Computed values

Calculations on RhTe6I3 (R-3c) with r²SCAN yield a r2SCAN gap without the coupling of 1.13 eV.
Calculations on TaTeO₅ (P1, #1) with r²SCAN yield a r2SCAN gap without the coupling of 2.64 eV.